{"formula": "RuSi51", "sg": "R3", "xc": "DFT-r2SCAN", "V/N [Å³ per atom]": 20.1}
{"formula": "CsCu2ScBr6", "sg": "P-1", "xc": "r²SCAN+rVV10", "E_form [eV atom⁻¹]": -1.34}
{"formula": "Al4MgLa", "sg": "F-43m", "xc": "DFT-r2SCAN", "calculated band-gap energy [eV]": 0.00}
{"formula": "TaAgLiNaS4", "sg": "I222", "xc": "r²SCAN+rVV10", "total magnetic moment per atom [μB/atom]": 0.00}
{"formula": "RbCuCl2", "sg": "I4/mcm", "xc": "r²SCAN+rVV10", "total magnetic moment per atom [μB/atom]": 0.00}
{"formula": "1.8 µm of GaP, doped to 1e16 cm⁻³", "xc": "VASP (PBE)", "reverse bias at breakdown [V]": 64.1, "electron ionisation threshold energy [eV]": 2.74, "electron drift speed at breakdown [10⁷ cm/s]": 0.714}
{"formula": "Th2BaN3", "sg": "P-3m1", "case": "(01-12) surface", "xc": "DFT-PBE", "surface energy γ [J/m²]": 0.70}
{"formula": "MoTeO6", "sg": "R-3", "case": "compare: mixture", "xc": "BEEF-vdW", "formation energy calculated with the BEEF-vdW functional [eV atom⁻¹]": -1.268, "Bayesian error estimate for the energy of formation (BEEF-vdW) [eV atom⁻¹]": 0.194, "uncertainty in the energy above the competing-phase mixture [meV per atom]": 25, "fraction of the ensemble in which it is lower in energy than the mixture of competing phases [%]": 0.0}